Calculated properties

monoclinic Ag₅NiSn₂ (Pm, #6), biaxially strained by +3.6% in the (100) plane by PET-OMat-S (machine-learned potential) → average volume per atom 19 A^3/atom
Cu3Au-type TaIr₃ by DFT-PBE (remark: without LO-TO splitting) → highest-frequency Γ mode without LO–TO splitting 171 cm^-1